| compound | space group | system | method | result |
|---|---|---|---|---|
| Hf3PdNiAuAl3 | P3, trigonal | neutral gold on the aluminum site (Au_Al), 27-atom cell | rMS-RPBEl | average DOS within approximately ±0.4 eV of the Fermi level 0.562 states/eV per atom |
| RbUAuTe3(110) | Cmcm, orthorhombic | 8.3 Å film | GGA-PBEsol | mean NN distance 2.882 Å; film thickness t from the outermost nuclear positions 7.207 Å; shortest interatomic contact 2.629 Å |